Simulation summary

At the r2SCAN level, tetragonal ZrRu2Ge (P4/mmm, no. 123) (remark: doubtful: the cell and its end members may not have kept one structure) shows a formation energy referenced to the Pm-3m phases of RuGe and RuZr of -121.4 meV per atom.